Computed values

At the TASK on r2SCAN geometries level, R3m-phase InGaZnO<sub>4</sub> doped on the Ga site at Sb/(Sb + Ga) = 11.1 at.% (1.4×10²¹ Sb atoms/cm³) (crystal with Ga and Zn in separate layers, periodic array of neutral dopants, at the undoped r2SCAN lattice, site symmetry m, no spin-orbit coupling) (remark: not checked against measurements; another form is close in energy, and other methods may prefer it) shows a calculated mean energy of the Sb s level in the gap above the valence band edge of 1.89 eV, a calculated Sb s gap-state band bottom, measured from the valence-band maximum of 1.51 eV, a calculated E<sub>top</sub> − E<sub>VBM</sub> of the Sb s in-gap band of 1.99 eV, an occupation fraction of the Sb s-derived gap state of 100 % and a Sb localization of the in-gap Sb-s level of 32 %.